Computed values

Q: What does ωB97X-D3(BJ) give for the insertion channel of the gas-phase SiH2 + RhH(CO)4 reaction leading to Rh(SiH3)(CO)4?
A: The Hirshfeld charge at the Rh center of the product is 0.15 e and the Hirshfeld charge at the Si center of the product is 0.13 e.

Q: What does ωB97X-D3(BJ) give for the vapor-phase conversion of RhCl3 into RhHCl3I via HI oxidative addition (remark: a species has a lower, rearranged form)?
A: The Hirshfeld charge at the Rh center of the product is 0.37 e.

Task: estimate the ωB97X-D3(BJ) result for the gas-phase oxidative addition Rh(C2H4)Cp + HI → RhH(C2H4)CpI.
Answer: Hirshfeld charge at the Rh center of the product 0.33 e

Q: What does ωB97X-D3(BJ) give for the gas-phase oxidative addition Rh(EtCp)(CO) + HCl → RhH(EtCp)Cl(CO)?
A: The Hirshfeld charge at the Rh center of the product is 0.33 e.

Q: What does ωB97X-D3(BJ) give for the vapor-phase conversion of RhCl(PF3)2 into RhH(OH)Cl(PF3)2 via H2O oxidative addition (remark: a species has a lower, rearranged form)?
A: The Hirshfeld charge at the Rh center of the product is 0.27 e.

Q: What does ωB97X-D3(BJ) give for the gas-phase oxidative addition RhCl(PF3) + SiH2Cl2 → Rh(SiH2Cl)Cl2(PF3)?
A: The Hirshfeld charge at the Rh center of the product is 0.26 e.

Task: estimate the ωB97X-D3(BJ) result for the vapor-phase conversion of RhH(CO)3 into RhH2(SiH3)(CO)3 via SiH4 oxidative addition.
Answer: Hirshfeld charge at the Rh center of the product 0.17 e